## an adlayer of NH3 on Ir(211), 1.09 nm² cell
RPBE//rev-vdW-DF2 results
mean adsorption energy per adsorbate (negative if bound) (0.9 per nm²): -0.95 eV
mean adsorption energy per adsorbate (negative if bound) (3.7 per nm²): -0.62 eV
mean adsorption energy per adsorbate (negative if bound) (5.5 per nm²): -0.43 eV
mean adsorption energy per adsorbate (negative if bound) (7.3 per nm²): -0.19 eV

## layer of adsorbed NO on Ni/Si-terminated NiSi(010) (lattice parameters b < a < c), 1.16 nm² surface supercell
RPBE//rev-vdW-DF2 results
remark: not checked against measurements; the surface itself rearranges
mean adsorption energy per adsorbate (negative if bound) (8.7 per nm²): -1.23 eV
mean adsorption energy per adsorbate (negative if bound) (10.4 per nm²): -1.06 eV

## molecularly adsorbed 1,3-cyclohexadiene on Ru (10-15), 1.35 nm² cell, chd: 1,3-cyclohexadiene
RPBE//rev-vdW-DF2 results
remark: not checked against measurements; at best metastable in rev-vdW-DF2
mean adsorption energy per adsorbate (negative if bound) (2.2 per nm²): -0.94 eV

## an adlayer of AlCl on Al/Ni-terminated NiAl(110), 0.94 nm² cell
RPBE//rev-vdW-DF2 results
remark: not checked against measurements; a forced packing, past saturation
mean adsorption energy per adsorbate (negative if bound) (12.8 per nm²): -0.80 eV

## NO adlayer/MoSi2(10-11) (hexagonal phase, Si-terminated), 1.07 nm² surface supercell
r2SCAN+rVV10//rev-vdW-DF2 results
remark: not checked against measurements; the surface itself rearranges; at best metastable in rev-vdW-DF2; may be too high, as it was run without spin
mean adsorption energy per adsorbate (negative if bound) (4.7 per nm²): -2.40 eV
mean adsorption energy per adsorbate (negative if bound) (6.6 per nm²): -2.15 eV

## adlayer of PF3 on the Si termination of MnP-type RhSi(011) in the b < a < c setting, 1.58 nm² surface supercell
r2SCAN+rVV10//rev-vdW-DF2 results
remark: not checked against measurements
mean adsorption energy per adsorbate (negative if bound) (0.6 per nm²): -1.45 eV
mean adsorption energy per adsorbate (negative if bound) (1.3 per nm²): -1.46 eV
mean adsorption energy per adsorbate (negative if bound) (1.9 per nm²): -1.47 eV
mean adsorption energy per adsorbate (negative if bound) (2.5 per nm²): -1.48 eV
mean adsorption energy per adsorbate (negative if bound) (3.2 per nm²): -1.42 eV
mean adsorption energy per adsorbate (negative if bound) (3.8 per nm²): -1.39 eV

## AlF adsorbed on Al/Rh-terminated RhAl(110), 1.01 nm² surface supercell
optB88-vdW//rev-vdW-DF2 results
remark: not checked against measurements; the surface itself rearranges; at best metastable in rev-vdW-DF2
mean adsorption energy per adsorbate (negative if bound) (13.8 per nm²): -2.06 eV

## NH3-covered Mo(111), 1.2 nm² surface supercell
RPBE//rev-vdW-DF2 results
remark: at best metastable in rev-vdW-DF2
mean adsorption energy per adsorbate (negative if bound) (10.0 per nm²): 0.00 eV

## NH3 on Ni-terminated delta-Ni2Si(100), cell setting b < a < c, 1.05 nm² surface supercell
optB88-vdW//rev-vdW-DF2 results
remark: not checked against measurements; the program warned about an electronic state
mean adsorption energy per adsorbate (negative if bound) (7.6 per nm²): -0.59 eV

## PF3 adlayer on the Si-terminated CoSi2(111) surface, 1.12 nm² surface supercell
r2SCAN+rVV10//rev-vdW-DF2 results
remark: not checked against measurements
mean adsorption energy per adsorbate (negative if bound) (0.9 per nm²): -1.69 eV
mean adsorption energy per adsorbate (negative if bound) (1.8 per nm²): -1.68 eV
mean adsorption energy per adsorbate (negative if bound) (2.7 per nm²): -1.65 eV
mean adsorption energy per adsorbate (negative if bound) (3.6 per nm²): -1.43 eV
mean adsorption energy per adsorbate (negative if bound) (4.5 per nm²): -1.25 eV

## N(CH3)3-covered Rh(111), 1.01 nm² surface supercell
rev-vdW-DF2 results
mean adsorption energy per adsorbate (negative if bound) (1.0 per nm²): -1.33 eV
mean adsorption energy per adsorbate (negative if bound) (2.0 per nm²): -1.13 eV
mean adsorption energy per adsorbate (negative if bound) (3.0 per nm²): -0.96 eV

## Zn adatom layer on the (111) face of nickel, 0.85 nm² surface supercell
r2SCAN+rVV10//rev-vdW-DF2 results
remark: not checked against measurements
mean adsorption energy per adsorbate (negative if bound) (1.2 per nm²): -1.83 eV
mean adsorption energy per adsorbate (negative if bound) (11.8 per nm²): -2.18 eV
mean adsorption energy per adsorbate (negative if bound) (14.2 per nm²): -2.20 eV
mean adsorption energy per adsorbate (negative if bound) (16.5 per nm²): -2.22 eV
mean adsorption energy per adsorbate (negative if bound) (18.9 per nm²): -2.24 eV

## NO adlayer on the Si-terminated TiSi(210) surface (b < c < a), 0.97 nm² surface supercell
optB88-vdW//rev-vdW-DF2 results
remark: not checked against measurements; the surface itself rearranges; at best metastable in rev-vdW-DF2
mean adsorption energy per adsorbate (negative if bound) (12.3 per nm²): -2.21 eV

## PF3 adlayer on the Si-terminated Mo5Si3(110) surface, 1.01 nm² surface supercell
r2SCAN+rVV10//rev-vdW-DF2 results
remark: not checked against measurements; at best metastable in rev-vdW-DF2; a forced packing, past saturation
mean adsorption energy per adsorbate (negative if bound) (6.0 per nm²): -0.69 eV

## adlayer of CO on Si-terminated TiSi2(111) in the C54 phase, 1.36 nm² surface supercell
rev-vdW-DF2 results
remark: not checked against measurements
mean adsorption energy per adsorbate (negative if bound) (0.7 per nm²): -1.33 eV
mean adsorption energy per adsorbate (negative if bound) (2.2 per nm²): -1.28 eV
mean adsorption energy per adsorbate (negative if bound) (4.4 per nm²): -1.19 eV
mean adsorption energy per adsorbate (negative if bound) (6.6 per nm²): -0.98 eV

## CH3 adsorbate layer on the Al-terminated (110) surface of γ-TiAl, 1.37 nm² surface supercell
rev-vdW-DF2 results
remark: not checked against measurements
mean adsorption energy per adsorbate (negative if bound) (0.7 per nm²): -1.87 eV